DFT results

cubic PtAl(111)/trigonal SrMg2Sb2(0001) stack; r2SCAN+rVV10; minimum atom–atom distance between film and substrate 2.68 Å; interface dipole 1.81 eV
cubic CoSi2(111)/cubic CaF2(111) stack; r2SCAN+rVV10; minimum atom–atom distance between film and substrate 2.07 Å; interface dipole 1.92 eV
trigonal Ta2C(0001)/orthorhombic K2PtS2(011) stack; r2SCAN+rVV10; minimum atom–atom distance between film and substrate 2.48 Å; interface dipole 3.47 eV
orthorhombic Ag3Sn(100)/monoclinic BaBiO3(001) stack; r2SCAN+rVV10; minimum atom–atom distance between film and substrate 2.00 Å; interface dipole 1.13 eV